Within r2SCAN meta-GGA, F1 Lu1 Se1 (P6₃/mmc) is found to have a formation energy of -3.07 eV per atom.